Computed values

1. AgNbO3 (Pm-3m): PBE+SOC electron effective mass 0.39 m_0
2. TiGe₃O₈ (C2/m): optB86b-vdW+U electron effective mass 1.10 m_0
3. ordered Cd₀.₁₂₅Zn₀.₈₇₅Te (R3m), (0001) biaxial strain, ε = +1%: PBE+D4 electron effective mass 0.07 m_0
4. HgIn₂Se₄ (Aem2): PBE electron effective mass 0.08 m_0